Calculated properties

* Sn–O bond-breaking reaction with two HF in aqueous etching of SnO₂, modeled by the Sn(OH)₃-OSn(OH)₃ cluster, 1 M pre-complexed etchant, +3 explicit H2O, new metal-ligand bond forms first: ωB97M-V/SMD//B3LYP-D4 (remark: this method missed its lab check; includes the metal's uptake of water; the metal may hold too few waters; forms with a further bridge, which can be much lower, were left out) product complex (PC) electronic energy relative to infinitely separated reactants -209.9 kJ/mol
* single Nb atom on freestanding 1H-MoS₂ monolayer with one S vacancy in the top S layer, saddle-point geometry for through-sheet diffusion: r2SCAN+rVV10 Δz from the sheet mid-plane (positive upward) -1.07 angstrom, electrons lost by Nb according to Bader charge analysis 1.34 e, Hirshfeld spin moment of Nb 0.31 μB, total magnetisation 1 μB, shortest Nb-S distance 2.30 angstrom, shortest Nb-Mo distance 2.49 angstrom
* Lu5Ir2 (space group C2/c), r2SCAN structure, axes b < c < a: LAK + Boltzmann transport with a constant mean free path (remark: the same calculation in r2SCAN missed its lab check) orientation-averaged normal Hall coefficient at 295 K (low field, negative for n-type conduction) -6.73 ×10⁻¹⁰ m³/C
* Si (space group Fd3̄m), shear plane (111), shear direction [11̄0], remaining stresses zero: r2SCAN strain along the plane normal under 21% shear 0.2 %, strain along the plane normal under 24.5% shear 0.0 %, strain along the plane normal under 28% shear -0.3 %, strain along the plane normal under 31.5% shear -0.7 %, strain along the plane normal under 35% shear -1.0 %
* zinc blende BN, Na at an interstitial site (Naᵢ), most stable configuration on the diffusion path: r2SCAN (remark: not checked against measurements) diagonal component of the isotropic elastic dipole tensor, P_11 = P_22 = P_33 (charge state +1, E_F at VBM, positive for lattice expansion) 32.8 eV
* Al₇GaN₈ (space group Cm), Cl-on-N substitution (Cl_{N}), ordered alloy, 4b site with 3 Al and 1 Ga nearest neighbors at an average distance of 1.90 Å, chemical potentials set to those of the pure elements: rev-vdW-DF2 with HSE06 band edges (remark: a lower state may be missing; not converged with the cell's size; not checked against measurements) defect formation energy with E_F halfway between the VBM and CBM 3.33 eV, most stable charge state with the Fermi level at midgap 2 e
* clean TiN(100), reaction [C4H9S]* + Ru(EtCp)(dmpd) → dmpd* + [C4H9S]Ru(EtCp) (Ru(EtCp)(dmpd) = (2,4-dimethylpentadienyl)(ethylcyclopentadienyl)ruthenium) at a full inhibitor layer of butanethiol (bound by BuSH → C4H9S* + ½ H2; 5.6 per nm²), surface cell area 1.78 nm²: rev-vdW-DF2//r2SCAN+rVV10 (remark: not checked against measurements; from a constrained structure, not a true saddle; the reference layer relaxed to a lower form) transition-state energy relative to the separated reactants 8.37 eV, E_a from the adsorbed state 8.77 eV
* isolated neutral Be–K diatomic system, energy: CM frame, scattering: classical, potential: repulsive part, state: lowest found: scalar-relativistic ωB97M-V (remark: not checked against measurements) diffusion cross-section Q⁽¹⁾ at E = 100 eV 2.00 Å², diffusion cross-section Q⁽¹⁾ at E = 300 eV 0.920 Å², diffusion cross-section Q⁽¹⁾ at E = 1000 eV 0.349 Å², diffusion cross-section Q⁽¹⁾ at E = 3000 eV 0.123 Å²
* PF on Ni-terminated δ-Ni₂Si(100), indexed with b < a < c: rev-vdW-DF2 net Bader charge of the adsorbate -0.18 e, work function change upon adsorption at one adsorbate per 1.05 nm² 0.33 eV, highest harmonic vibrational frequency of the adsorbate 701 1/cm
* SiMe3F adsorbed on bare W(110), not dissociated, surface concentration 0.88E14 cm-2: rev-vdW-DF2 (remark: the same calculation in r2SCAN+rVV10 missed its lab check) binding energy to the surface (negative if bound) -0.54 eV
* Ga₂O₃ in the amorphous state, O atom (bonded to 3 Ga; 3.07 Å from the defect) at interstitial H (charge -1; as a hydroxyl; nearest metals Ga at 2.5 Å, Ga at 2.6 Å, Ga at 2.6 Å, Ga at 2.7 Å and Ga at 3.0 Å): r2SCAN (remark: not checked against measurements; a learned potential made the glass; metals trap two of the electrons, and in HSE06 such forms are almost never as stable as charge +1; without the cell's charged background, about 0.2 eV higher per unit of positive charge; with the core hole its sign may differ) O 1s binding energy shift in the initial-state approximation, relative to the O mean in the pristine film 0.09 eV, initial-state chemical shift of the O 1s XPS binding energy from the same atom's defect-free value -0.13 eV
* aqueous equilibrium C6H21N4³⁺ ⇌ C6H20N4²⁺ + H⁺, ligand, in any protonation state: triethylenetetramine: ωB97M-V/C-PCM//B3LYP-D4 with no outer waters and a literature proton hydration energy (remark: the same calculation in ωB97M-V/SMD missed its lab check) pK_a at 25 °C 0.1
* single Si adatom on the mixed Si/Ti-terminated C49-TiSi₂(001) surface, without surface reconstruction: PBEsol + transition-state theory with r2SCAN vibrations (remark: the same calculation in r2SCAN missed its lab check on pure metals' adatoms; this ideal face wouldn't be stable in equilibrium) lg D_defect (D in cm²/s, 300 °C, ⊥ [100]) -14.8
* rutile TiO2 with 1 Hf for Ti in 8 formula units, (101) film clamped to the lattice of SnO2, space group P1, the ideal rutile cell's axes: LDA (remark: not checked against measurements; for one orientation of the dopants) lattice constant a 4.721 angstrom, lattice constant b 4.725 angstrom, lattice parameter c 2.936 angstrom, V per formula unit 32.68 Å^3, largest cell-angle deviation Δθ_max from 90° 3.3 °
* MoO₂Br* → MoOBr* + O* on Mo(110): RPBE//rev-vdW-DF2 (remark: this method puts whole depositions too far uphill) reaction energy relative to isolated adsorbed species, without coadsorbate interactions -0.71 eV
* gas-phase dissociation Rh(allyl)(CO) → Rh(allyl) + CO: PBE0-D3(BJ)//ωB97X-D3(BJ) (remark: not checked against measurements) 0 K bond dissociation energy 2.12 eV